With PBEsol with ACBN0's U's, we obtain for Cs4Fe3MnO8 (space group No. 81) a mean U of the most electronegative anion's p shell by ACBN0 of 4.5 eV.